DFT results

With PBEsol, we obtain for MgZn4SSe4 in I-4m2 (+1% uniaxial strain along [001]) (remark: without LO-TO splitting) a highest phonon wavenumber at q = 0 (without LO–TO splitting) of 342 1/cm. Calculations on Cd₂MgSTe₂ in Imm2, orthorhombic with PET-MAD-S 1.6 (machine-learned potential) yield a formation energy of -0.85 eV per atom.